DFT results

Formula & Space group & Case & Method & Result \\
\hline
ZnAl & #123 & substitutional magnesium impurity at the zinc site, 1 in 16 & r²SCAN+SOC & density of electronic states g(E) within roughly 0.4 eV on either side of the Fermi level 0.314 states/eV per atom \\
MnGeSe$_4$ & #10 & 2D sheet, 1 layer & DFT-LDA & E$_{vac}$ − E$_F$ 5.7 eV \\
SnPbTi$_2$O$_6$ & #107 & - & GGA-PBEsol & orientationally averaged effective hole mass (harmonic average) 0.551 m_0; polycrystalline shear modulus in the Voigt-Reuss-Hill approximation 40.16 GPa; Young's modulus E in the Hill approximation 101.8 GPa; frequency of the highest optical mode at Γ in the computed cell 823.0 cm⁻¹; median of the optical transition energies 5.714 eV; alloy formation enthalpy from the P4mm parent compounds PbTiO$_3$ and SnTiO$_3$ -1.182 meV per atom \\
LaAg$_8$Te$_6$ & #148 & substitutional gold impurity at the silver site (7-fold site), 1 in 16 & r²SCAN & substitution energy 0.1 eV \\